Computed values

HSE06 gives RbTlPdF3Br (Pm) (+2% biaxial strain in the (001) plane, other dimensions held) a calculated Eg (direct) of 3.018 eV.

r2SCAN predicts that SnZn2Pb4Te7 (R3m) (in the Pb4Cd2SnTe7 lattice) (remark: doubtful: this method may have relaxed the cell to another structure than the given one) has a calculated Eg (direct) of 0.508 eV.

HLE17 predicts that WPbO5 (Cm) (in the SnWO5 lattice) has a calculated Eg (direct) of 1.804 eV.

HSE06 gives ordered Si0.5Ge0.1Sn0.4 (I-4m2) a calculated Eg (direct) of 0.792 eV.

DSH predicts that AlAgSiTe4 (I-4) has a calculated Eg (direct) of 2.472 eV.

TASK predicts that SiC (P42/mnm) ((001) biaxial strain, ε = +1.6%) has a calculated Eg (direct) of 4.024 eV. In the lab, unstrained SiC (cubic, F-43m) shows a smallest direct gap of 6.0 eV (300 K).

TASK gives ordered In0.8Al0.2P0.6Sb0.4 (Imm2) a calculated Eg (direct) of 0.972 eV.

PBEsol+D3 predicts that Ba2AuP (Fm-3m) has a calculated Eg (direct) of 0.717 eV.

LDA gives GeF4 (I-43m) (at p = 2 GPa) a calculated Eg (direct) of 5.651 eV.

GW (G0W0@HSE06) predicts that Zn3PbS3Te (P3m1) has a calculated Eg (direct) of 1.744 eV.

HSE06 predicts that SbAsP6 (R3) has a calculated Eg (direct) of 1.570 eV.

PBEsol predicts that ordered K0.5Na0.5CaIBr2 (Amm2) has a calculated Eg (direct) of 3.444 eV.

HSE06 gives TlIn2RbSe4 (P-6m2) ((10-10) biaxial strain, ε = +1%) a calculated Eg (direct) of 1.702 eV.

HSEsol gives LiCuInAlTe4 (I-4) a calculated Eg (direct) of 2.028 eV.

RS-DDH gives SrSe (P63/mmc) a calculated Eg (direct) of 3.766 eV. Experimentally, SrSe (NaCl structure, Fm-3m) has a smallest direct gap of 4.47 eV (2 K, at X).

DSH predicts that 3R-MoS2 (R3m) (+2% uniaxial strain along [0001]) has a calculated Eg (direct) of 2.201 eV.

HSE06 predicts that InScS2 (R-3m) ((0001) biaxial strain, ε = -1.5%) has a calculated Eg (direct) of 2.054 eV, an E_strained − E_unstrained of 3.848 meV per atom and a mean in-plane stress σ∥ (positive = tensile) of -1.716 GPa.

HSE06 predicts that KPSSe2 (Immm) has a calculated Eg (direct) of 2.161 eV.

r2SCAN gives MgCN2 (R-3m) (+0.5% uniaxial strain along [0001]) a calculated Eg (direct) of 5.251 eV.

SOGGA11 gives ordered Ga0.2In0.8P0.4As0.6 (Imm2) a calculated Eg (direct) of 0.166 eV.

HSE06+D3(BJ) predicts that PtZrHfSe6 (P3m1) has a calculated Eg (direct) of 1.462 eV.

vdW-DF-cx predicts that InAlN2 (P3m1) (+0.5% uniaxial strain along [0001]) has a calculated Eg (direct) of 1.048 eV. In the lab, Al0.5In0.5N (alloy, wurtzite, P63mc) shows an optical gap of 2.56 eV (film, sputtered on sapphire, degenerate n-type 10^20-10^21 cm-3, Burstein-Moss shifted).

r2SCAN gives ZrS2 (R-3m) ((0001) biaxial strain, ε∥ = +1%, ε⊥ = 0) a calculated Eg (direct) of 1.762 eV.

HSE03 gives Sb2Se2Te (R-3m) (at 3 GPa) a calculated Eg (direct) of 0.377 eV.